Calculated properties

| compound | space group | case | theory | result |
|---|---|---|---|---|
| BaSn$_{3}$O$_{4}$ | P-62c | - | DFT-r2SCAN | CBM effective mass 0.53 m₀ |
| LiCuGa$_{2}$Se$_{2}$S$_{2}$ | C2 | (010)-plane biaxial strain: -1.2% | DD-RSH-CAM | calculated direct band gap 3.141 eV |
| In$_{3}$GaN$_{3}$Sb | Pm | - | r2SCAN+SOC | DOS near E$_{F}$ (about ±0.2 eV) 0.178 states/eV per atom |
| AuCu$_{5}$Sn$_{2}$ | I4/mmm | in the AuCu$_{5}$Ga$_{2}$ lattice | DFT-PBEsol | DOS near E$_{F}$ (about ±0.2 eV) 0.263 states/eV per atom |